{"compound": "AlClI2 on the Al-terminated (001) surface of θ-phase CuAl2", "method": "rev-vdW-DF2", "remark": "this method missed its lab check", "adsorption energy (negative if bound) [eV]": -2.11, "formation energy (against Al(s), HCl(g), HI(g) and H2(g)) [eV]": -4.91}
{"compound": "α-aluminum oxide", "space_group": "R-3c", "system": "Ni at the Al position, charge +1, atom: O with 3 Al at 1.88 to 2.00 Å and 1 Ni at 1.90 Å, 1.9 Å from the defect", "method": "PBEsol ΔSCF on r2SCAN geometries", "remark": "such values missed their lab check", "core-level O 1s binding-energy shift (relative to the perfect crystal) [eV]": 0.50}
{"compound": "gaseous SiF3(NEt2)", "system": "name: (diethylamino)trifluorosilane", "method": "r2SCAN-D4//ωB97X-D3(BJ)", "remark": "not checked against measurements", "vertical ionization energy [eV]": 8.91, "adiabatic ionization energy [eV]": 8.37}
{"compound": "wurtzite gallium(III) nitride", "system": "complex of B at the Ga position and interstitial N, charge +2, spin 1/2, about Cs symmetry, nucleus: Ga with 4 N at 1.93 to 1.95 Å, 4.98 Å from the atom with the most spin", "method": "PBEsol on HSE06 geometries", "remark": "the isotropic part lacks core polarization", "isotropic ⁶⁹Ga hyperfine coupling a [MHz]": 9.42, "axial ⁶⁹Ga hyperfine coupling b (A∥ = a + 2b) [MHz]": 0.94}
{"compound": "clean Mo(110)", "system": "ordered monolayer of the carboxylic acid C7H6O2 (R-COOH → RCOO* + ½ H2, R = phenyl), grafting density 4.09 molecules/nm², 2 per simulation cell", "method": "rev-vdW-DF2", "remark": "this kind of calculation missed its lab check; such changes were mostly too negative; a carboxylate has bent over, and binds through its carbon too", "change in work function on coating [eV]": -0.91}
{"compound": "Cl⁻ + WCl2(NH2)⁺ ion-pair channel of gas-phase WCl3(NH2) under electron impact", "method": "r2SCAN-D4//ωB97X-D3(BJ)", "remark": "not checked against measurements; a ground state's spin is unsure", "thermochemical threshold energy at 0 K [eV]": 7.83}
{"compound": "LuTl3", "space_group": "Pm-3m", "system": "r²SCAN geometry", "method": "HSE06 + Boltzmann transport with a constant mean free path", "remark": "the same calculation in r2SCAN missed its lab check", "ordinary weak-field Hall coefficient at 295 K (negative if electron-like) [×10⁻¹⁰ m³/C]": -0.261}
{"compound": "OH-terminated m-HfO2(-111) (terminal OH: 2.3 nm⁻², bridging OH: 2.3 nm⁻²)", "system": "Hf atom (in C9H24HfN3O3; bonded to 3 N, and to 2 O of the surface) of the adsorbed product of the step O-Hf(NEtMe)3* + O3 → O-Hf(NEtMe)2(NMeCHMe-OOOH)* (earlier: Hf(NEtMe)4 binds at O-H and loses NEtMe as HNEtMe), adsorbed at an areal density of 0.76/nm²", "method": "PBEsol ΔSCF on r2SCAN+rVV10 geometries", "remark": "its lab check passed, but had no case like this; the product may have lower forms; less sure for a transition metal in a compound", "core-level Hf 4f7/2 binding-energy shift (relative to the substrate's own line) [eV]": -0.46}
{"compound": "gas-phase ligand-exchange reaction WCl5 + Si2H6 → WHCl4 + SiH3SiH2Cl", "method": "transition-state theory with Eckart tunneling on PW6B95-D3(BJ)//ωB97X-D3(BJ)", "remark": "not checked against measurements; strong spin-orbit coupling is left out", "log10 of the rate constant in cm³ molecule⁻¹ s⁻¹ (100 °C, high-pressure limit)": -21.3, "log10 of the rate constant in cm³ molecule⁻¹ s⁻¹ (200 °C, high-pressure limit)": -19.9, "log10 of the rate constant in cm³ molecule⁻¹ s⁻¹ (300 °C, high-pressure limit)": -18.9, "log10 of the rate constant in cm³ molecule⁻¹ s⁻¹ (400 °C, high-pressure limit)": -18.2}
{"compound": "P42/nmc tetragonal ZrO2:(Sc,Cl), Sc on 3.12% of cation sites, Cl on 1.56% of anion sites", "system": "fully relaxed, single Zr31ScO63Cl SQS", "method": "r2SCAN+rVV10", "effective coordination number of Cl": 3.7, "mean bond length of Cl [Å]": 2.528}
{"compound": "HCl adsorbed on bare β-Si3N4(0001)", "system": "coverage 0.67 per nm², intact", "method": "HSE06-D3//r2SCAN+rVV10", "remark": "not checked against measurements; the surface is metastable, as it has a lower form; at best metastable, as a reacted form is lower in r2SCAN+rVV10", "adsorption energy (negative if bound) [eV]": -0.79}
{"compound": "the gas-phase reaction GeCl3(NMe2) → GeCl2(NMe2) + Cl", "method": "ωB97M-V//PBE0-D3(BJ)", "bond dissociation enthalpy at 298 K [kJ/mol]": 368.8, "Gibbs energy of reaction at 298 K and 1 bar [kJ/mol]": 326, "Gibbs energy of reaction at 500 K and 1 bar [kJ/mol]": 297, "Gibbs energy of reaction at 700 K and 1 bar [kJ/mol]": 267}
{"compound": "gaseous MoCl4(NMe2)⁺", "system": "singlet, cation of: tetrachloro(dimethylamido)molybdenum", "method": "ωB97X-D3(BJ)", "largest Cl-Mo-N angle [degrees]": 118}
{"compound": "Si dangling-bond defect of the Si_2O≡Si type near the interface of SiO2 on Si(001)", "system": "1.2 Å into the Si from interface 1, total charge 0, reaction: Si-H + H′2 → Si-H′ + HH′", "method": "HSE", "remark": "one path at one site in one model; this method missed its lab check", "energy of the initial state relative to the neutral passivated site alone and H2 in the gas [eV]": 0.01, "energy of the transition state relative to the neutral passivated site alone and H2 in the gas [eV]": 2.09, "energy of the final state relative to the neutral passivated site alone and H2 in the gas [eV]": 0.57}
{"compound": "interfacial S in the Mo(110)/Si3N4(0001) coincidence interface (beta polymorph of Si3N4)", "system": "interfacial solute density of one atom per 1.05 nm², 15:2 surface cells in coincidence at 19.5°, Si3N4 side strained by 3.6% and 1.5%", "method": "r²SCAN", "remark": "this method missed its lab check; an idealized interface, with no sites tried inside the Si3N4; the fracture surfaces are metastable; includes a transfer of charge that parted faces wouldn't have", "Rice-Wang change in the work of separation per solute atom (negative if embrittling) (solute on the Si3N4 fracture surface) [eV]": -0.40, "change in the work of separation per area (solute on the Si3N4 fracture surface) [J/m²]": -0.06}
{"compound": "interstitial O in amorphous In-Ga oxide (In:Ga = 3:1)", "system": "charge -2, as an oxide ion, with O bonded to In at 2.04 Å, In at 2.07 Å, In at 2.15 Å", "method": "r²SCAN", "remark": "a learned potential made the glass", "highest harmonic wavenumber of the defect's atoms, with the host held [cm-1]": 597, "Bader charge of that O [e]": -1.29}
{"compound": "surface reaction Al(N(CH3)2)3F(ads) → Al(N(CH3)2)3(ads) + F(ads) on aluminum-terminated γ-TiAl(110)", "method": "harmonic transition-state theory on RPBE//rev-vdW-DF2", "log10 of the forward rate constant in s⁻¹ (200 °C)": 8.6, "log10 of the forward rate constant in s⁻¹ (300 °C)": 9.5, "log10 of the forward rate constant in s⁻¹ (400 °C)": 10.2, "log10 of the backward rate constant in s⁻¹ (300 °C, per site at unit coverages)": 9.1}
{"compound": "Cu2O(100) with 5.6 bridging OH per nm² (a model of copper's native oxide)", "system": "bis(ethylcyclopentadienyl)ruthenium adsorbed on a full inhibitor layer of (dimethylamino)trimethylsilane (bound by SiMe3(NMe2) + H* → SiC3H9* + C2H7N; 2.8 per nm²), 1.43 nm² cell", "method": "HSE06-D3(BJ)//r2SCAN+rVV10", "remark": "not checked against measurements", "molecular adsorption energy (negative if bound) [eV]": -0.76}
{"compound": "O vacancy with one H inside, in amorphous InZnO (cation ratio In:Zn = 1:5)", "system": "site-averaged", "method": "HSE", "remark": "a learned potential made the glass; not checked against measurements; in r2SCAN it would probably ionise first at some sites", "lowest single-hop barrier (charge +1, from H on metal to a hydroxyl) [eV]": 1.34}
{"compound": "amorphous oxide of Ga and Zn in the atomic ratio 1:1", "system": "O atom (neighbours Ga at 1.83 Å (which has 3 O), Ga at 1.85 Å (4 O), Zn at 2.04 Å (4 O); 3.05 Å from the defect) at an O vacancy holding one H (charge 0; as H on metal; the missing O was bonded to 2 Ga and 1 Zn; nearest metals Ga at 1.8 Å, Ga at 2.0 Å, Zn at 2.4 Å, Ga at 3.6 Å and Ga at 3.7 Å)", "method": "r²SCAN", "remark": "not checked against measurements; a learned potential made the glass; this form is never the stable one in HSE06", "isotropic ¹⁷O hyperfine coupling [MHz]": -37.0, "principal ¹⁷O hyperfine value (smallest in size) [MHz]": -26.8, "principal ¹⁷O hyperfine value (middle in size) [MHz]": -27.3, "principal ¹⁷O hyperfine value (largest in size) [MHz]": -57.0}
{"compound": "vacant Ga site with added H near the interface between amorphous SiO2 and the amorphous InGaZnO4 beneath it", "system": "in the amorphous InGaZnO4, 2.6 Å away from interface 1", "method": "HSE", "remark": "one site in one model", "net spin moment (charge state +1) [μB]": 1, "length of the H atom's shortest bond, to O (charge state +1) [Å]": 0.975, "intrinsic atomic orbital (IAO) charge of the H atom (charge state +1) [e]": 0.39, "largest Hirshfeld spin of one atom, on O (charge state +1) [μB]": 0.51}
{"compound": "Al-terminated θ-CuAl2(110) / 11 atomic planes of Ta-terminated rock-salt TaN(111) / Al-terminated θ-CuAl2(110) junction", "system": "stack listed bottom to top, 3:7:3 surface unit cells, maximum strain 2.1%, twist between close-packed rows of successive crystals 17° then 17°", "method": "GGA-PBEsol", "remark": "the same calculation in r2SCAN missed its lab check; an idealized interface; a lower structure may exist", "work of adhesion (between the TaN and the upper CuAl2) [J/m²]": 3.77}
{"compound": "AlF* on Al-terminated Al3Ta(110)", "method": "detailed balance with unit sticking on rev-vdW-DF2", "remark": "this method missed its lab check on binding energies", "log10 of the desorption rate constant in s⁻¹ (200 °C)": 2.3, "log10 of the desorption rate constant in s⁻¹ (300 °C)": 4.5, "log10 of the desorption rate constant in s⁻¹ (400 °C)": 6.0}
{"compound": "bixbyite In2O3", "space_group": "Ia-3", "system": "Mo on In's site, charge +3, on the In site with 6 O at 2.13 to 2.23 Å", "method": "r²SCAN", "Bader charge of O (mean over 4 atoms 1.9 Å from the defect's centre) [e]": -1.12, "Bader charge of O (mean over 2 atoms 2.2 Å from the defect's centre) [e]": -1.26, "Bader charge of In (mean over 2 atoms 3.4 Å from the defect's centre) [e]": 1.93, "Bader charge of In (mean over 4 atoms 3.5 Å from the defect's centre) [e]": 1.93, "Bader charge of O (mean over 2 atoms 3.8 Å from the defect's centre) [e]": -1.27, "Bader charge of In (one atom 3.8 Å from the defect's centre) [e]": 1.94}
{"compound": "RP-structured Sr2SnO4", "system": "P42/ncm, fully optimized at zero pressure, axes referred to the Ruddlesden-Popper aristotype, a ≤ b", "method": "DFT-LDA", "remark": "the same calculation in PBEsol on the r2SCAN+rVV10 structure missed its lab check", "optical permittivity along a": 3.96, "optical permittivity along b": 3.96, "optical permittivity along c": 3.96}
{"compound": "interstitial H in amorphous In-Ga-Zn oxide (In:Ga:Zn = 3:1:1)", "system": "168-atom sample no. 7", "method": "HSE06 (relaxed in HSE06)", "remark": "a learned potential made the glass; the activation energy is too high, to judge by measurements", "long-range migration barrier from the deepest site (charge +1) [eV]": 1.27}
{"compound": "the gas-phase dissociative ionization e⁻ + Mo(NtBu)2Cl → Mo(NtBu)2⁺ + Cl + 2 e⁻", "method": "r2SCAN-D4//ωB97X-D3(BJ)", "remark": "not checked against measurements", "thermochemical threshold energy at 0 K [eV]": 10.95}
{"compound": "N-covered Ir(111) surface (atomic N adlayer)", "system": "lateral cell area: 1.03 nm²", "method": "harmonic free energies on optB88-vdW//rev-vdW-DF2", "remark": "rough, and ignores reactions", "equilibrium coverage (200 °C, under 10 Pa of N2) [per nm²]": 0.0, "equilibrium coverage (300 °C, under 10 Pa of N2) [per nm²]": 0.0, "equilibrium coverage (400 °C, under 10 Pa of N2) [per nm²]": 0.0}
{"compound": "As2Se3", "space_group": "C2/m", "system": "interstitial Al, in the growth that favours it most, with chemical potentials relative to the elements of -2.17 eV for Al", "method": "r2SCAN+rVV10 with HSE06 band edges", "remark": "a lower state may be missing; not checked against measurements", "formation energy with Fermi level at valence band top (charge +3) [eV]": 0.29, "formation energy with Fermi level at valence band top (charge +1) [eV]": 0.67, "formation energy with Fermi level in mid gap [eV]": 1.20}
{"compound": "the gas-phase ion-pair formation e⁻ + Sn(CF3) → Sn⁺ + CF3⁻ + e⁻", "method": "PBE0-D3(BJ)//ωB97X-D3(BJ)", "remark": "not checked against measurements", "thermochemical threshold energy at 0 K [eV]": 7.85}
{"compound": "Al_2 cluster on bare TaN(100) with a distorted cubic structure of the substrate", "system": "lowest-energy structure lying parallel to the surface", "method": "GGA-PBEsol", "remark": "a soft, vacancy-free slab, unlike the real crystal", "shortest Al-Al distance within the cluster [Å]": 2.88, "shortest distance to a surface N atom [Å]": 1.97, "net Bader charge on the cluster [e]": 0.93, "net Hirshfeld spin moment on the cluster [μB]": 0.0, "adhesion energy against the free cluster frozen in this shape (positive if bound) [eV]": 5.46}
{"compound": "clean TiN(100)", "system": "inhibitor layer of methoxytrimethylsilane (bound by SiMe3(OMe) → SiC4H11O* + ½ H2), supercell area 1.78 nm², surface density 0.6 molecules per nm²", "method": "r2SCAN+rVV10", "remark": "its electronic state is in doubt; this layer may not form", "work function [eV]": 2.79}